Formula  Space group  System  Theory  Work function [eV]
MoCoAs  Pnma  (210) surface  r²SCAN  4.49
CrTiAs(20-21) surface  P-62m  -  r²SCAN  3.99
Cr2MoV8(42-3) surface  C2/m  -  r²SCAN  3.97
Ti3HgN2(10-10) surface  P63/mmc  -  r²SCAN  3.74
FeGe (iron germanide)  C2/m  (31-2) face  r²SCAN  4.58
NiCoY(031) surface  Imma  -  r²SCAN  3.30
InBiS2(20-1) surface  P21/m  -  r²SCAN  5.13
Zn4Pd4Gd3(121) surface  Immm  -  r²SCAN  3.78